Calculated properties

| formula | space group | system | functional | remark | result |
|---|---|---|---|---|---|
| silicon (100) surface in the 2×1 reconstruction with one chlorine atom at each end of every dimer | - | etch step (*Si)2(*SiCl)SiCl + H2O(g) → (*Si)2(*SiCl)Si(OH) + HCl(g) (H2O replacing Cl), 1.18 nm² supercell | HSE06-D3(BJ)//r²SCAN+rVV10 with a CCSD(T) cluster correction | not checked against measurements | adsorption energy before reaction (negative if bound) -0.29 eV; reaction energy (from the separated reactants to the separated products) 0.16 eV; reaction energy (from the separated reactants to the adsorbed products, before desorption) 0.22 eV; desorption energy of the gaseous product -0.06 eV |
| otherwise hydrogen-covered (0001) face of 4H-SiC with bilayer steps | - | reaction SiCl2(g) → SiCl2* (addition to dangling bonds; the Si atom bridges the two sites) at an atom of a step's edge and the lower terrace's nearest (bare C and bare Si), surface cell area 2.62 nm² | rev-vdW-DF2//r²SCAN+rVV10 | not checked against measurements | reaction energy (from the separated reactants to the product) -3.77 eV |
| InGaZnO₄ in a low-density amorphous state at 5.53 g/cm³ | - | Zn atom (bonded to 4 O and 1 H; to 4 O without the defect; 1.88 Å from the defect) at interstitial H (charge -1; as H on metal; nearest metals Zn at 1.7 Å, Zn at 1.9 Å, Zn at 2.1 Å, Ga at 2.7 Å and Zn at 2.7 Å) | DFT (r2SCAN) | not checked against measurements; a learned potential made the glass; usually not the lowest form at this charge; without the cell's charged background, about 0.2 eV higher per unit of positive charge; with the core hole its sign may differ | initial-state Zn 1s binding-energy shift (relative to its element's mean in the defect-free film) -0.10 eV; initial-state Zn 1s binding-energy shift (relative to the same atom without the defect) -0.11 eV |
| Pt(001)/P4mm-PbTiO₃(001)/Pt(001) junction in short circuit | - | 21 cation planes thick, ending in PbO, fcc Pt strained to fit the film, abrupt single-domain model | LDA on r²SCAN+rVV10 geometries | the same calculation in HSE06 missed its lab check | electron barrier (interface that the polarization points away from) 1.00 eV; electron barrier (interface that the polarization points toward) 0.67 eV; hole barrier (interface that the polarization points away from) 0.63 eV; hole barrier (interface that the polarization points toward) 0.96 eV |
| the gas-phase dissociation PtO3 → PtO2 + O | - | - | ωB97M-V//ωB97X-D3(BJ) | not checked against measurements | bond dissociation energy at 0 K 2.34 eV |
| pre-reaction complex of the gas-phase ligand exchange Zn(C₂H₅)₂ + AlI₃ → Zn(C₂H₅)I + Al(C₂H₅)I₂ | - | spin singlet | ωB97X-D3(BJ) | - | entropy at 298 K and 1 bar relative to the separated reactants -187.4 J/(mol K); Zn-I distance (additional bond between the two reactants) 3.09 Å; Zn-I Mayer bond order (additional bond between the two reactants) 0.17; C-Al distance (additional bond between the two reactants) 2.36 Å; C-Al Mayer bond order (additional bond between the two reactants) 0.34; H-Al distance (additional bond between the two reactants) 2.07 Å |
| Al/Ni-terminated NiAl(110) with B at the transition state for inward diffusion | - | B at 1.4 at./nm², between its strongest binding sites on the surface and within 2.15 Å below it | rev-vdW-DF2 | - | vibrational frequency of B in the fixed host (lower of two modes across the path) 598 cm⁻¹; vibrational frequency of B in the fixed host (higher of two modes across the path) 652 cm⁻¹ |
| surface decomposition of SiHBr₂* to SiHBr* + Br* on the Si termination of TaSi₂(10-12) | - | - | optB88-vdW//rev-vdW-DF2 | not checked against measurements; the surface itself rearranges | reaction energy (each species adsorbed separately) -0.72 eV |
| reaction of adsorbed H₂O with adsorbed Br to form adsorbed HBr and adsorbed OH on the Si-terminated (110) facet of Mo₃Si | - | - | RPBE//rev-vdW-DF2 | - | activation barrier from the separately adsorbed reactants 0.81 eV |
| bare Cu(111) | - | ordered monolayer of the phosphonic acid C4H11O3P (R-PO(OH)2 → RPO3* + H2, R = butyl), 3.64 molecules per nm², 1 per cell | optB88-vdW on rev-vdW-DF2 geometries | not checked against measurements; noisy by about 0.05 eV | work function of the uncoated surface 5.08 eV |
| one He atom on free-standing pristine monolayer 1T-HfS2 | - | - | transition-state theory on rev-vdW-DF2 on r²SCAN+rVV10 geometries | not checked against measurements; bonds of the sheet break open; rough, by a factor of ten or more; no tunnelling | log10 of the rate of crossing the barrier through the sheet in s⁻¹ (per opening, from the gas at 1 bar, 25 °C) -50.0; log10 of the rate of crossing the barrier through the sheet in s⁻¹ (per opening, from the gas at 1 bar, 400 °C) -18.4 |
| Al4Ca | I4/mmm | r2SCAN structure | DFT (PBEsol) | - | ballistic conductance per area (across the (001) plane) 0.279 ×10¹⁵ S/m²; ballistic conductance per area (across the (100) plane) 0.478 ×10¹⁵ S/m²; ballistic conductance per area (across the (110) plane) 0.483 ×10¹⁵ S/m²; ballistic conductance per area (across the (101) plane) 0.457 ×10¹⁵ S/m²; ballistic conductance per area (across the (111) plane) 0.472 ×10¹⁵ S/m² |
| amorphous Al₂O₃ with 7.2×10¹⁴ OH/cm² | - | reaction Mo(CO)6 → Mo(CO)5* + CO at a full inhibitor layer of benzenethiol (bound by PhSH + OH* → C6H5S* + H2O; 2.7 per nm²), 1.11 nm² periodic slab, gas held at 10 Pa | transition-state theory on r²SCAN+rVV10 | not checked against measurements; an unconfirmed saddle; one patch of a glass that a learned potential made; the slab has a lower form; with estimated vibrations | log10 of the prefactor of the reaction from the adsorbed state in s⁻¹ (250 °C) 12.3; log10 of the rate constant of the reaction from the adsorbed state in s⁻¹ (250 °C) -12.9 |
| am-SiO₂ with a surface concentration of 4.1 Si-CH₃ moieties per nm² | - | N atom (in a molecule with no bond to the surface; bonded to 2 C) of intact adsorbed imidazole, θ = 0.69 nm⁻² | r²SCAN+rVV10 | one small patch, and a learned potential made the glass | shortest bond length N-C 1.31 Å; longest bond length N-C 1.37 Å; height above the adsorbate-free surface's top heavy atom -0.9 Å |
| a-SiOₓ with x = 1.75 and one extra Zn atom | - | charge q = +1, EF − E_VBM = Eg/2, mean of the per-cell minimum-energy sites | r²SCAN+rVV10 on r²SCAN geometries | not checked against measurements; the glass is a bond-switching model | solution energy (against bulk Zn) 2.79 eV; solution energy (against a free Zn atom) 1.10 eV |
| amorphous In-Zn oxide (In:Zn = 5:1) | - | O atom (bonded to 2 In and 1 Zn; 3.96 Å from the defect) at interstitial H (charge +1; as a hydroxyl; nearest metals In at 2.5 Å, In at 2.6 Å, In at 2.7 Å, In at 2.9 Å and In at 3.0 Å) | HSE06 on r²SCAN geometries | such values missed their lab check; a learned potential made the glass; the sign means little, as η is near 1 | quadrupole coupling C_Q of ¹⁷O 4.46 MHz |